{"compound": "SiC", "space_group": "P63mc", "system": "Ge on C's site at the single Shockley stacking fault (3,1) on (0001), 4H polytype, Zhdanov numbers counted towards the Si face, charge 0, relative to its cubic site in the bulk", "method": "HSE06 on r2SCAN geometries (VASP)", "remark": "not checked against measurements", "E_site at d = 0.9 Å from the fault center (cation-face side, cubic layer) [eV]": 0.009, "relative energy of the site in a cubic-stacked layer 1.6 Å from the fault centre towards the anion-terminated face [eV]": 0.015, "segregation energy in a hexagonally stacked layer 3.5 Å from the fault centre towards the cation face [eV]": -0.001}
{"compound": "Ge", "space_group": "Fd-3m", "system": "B on Ge's site at the extrinsic stacking fault on (111), charge 0, with its carrier, as in a heavily doped crystal, relative to its site in the bulk", "method": "HSE06 on r2SCAN geometries (VASP)", "remark": "not checked against measurements; the cell has little or no gap", "site energy at 1.2 Å from the fault center (cubic stacking) [eV]": -0.006, "segregation energy in a hexagonally stacked layer 2.0 Å from the fault centre [eV]": 0.037}